Computed values

Within optB88-vdW//rev-vdW-DF2, the reaction Ru(C6H6)(tmm)* → Ru(cyclo[CCHCHCHCHCH])(tmm)* + H* on Ru(0001) precovered with 7.5 NH per nm² (1.59 nm² cell, tmm: trimethylenemethane) (remark: the same calculation in rev-vdW-DF2 missed its lab check on clean surfaces' barriers; the layer has a lower arrangement that the search missed; the barrier may be too high, as the path starts above the reactants' lowest state; any barrier to entering the layer is left out) is found to have an E_a,app (from the gas-phase reactant) of -0.19 eV.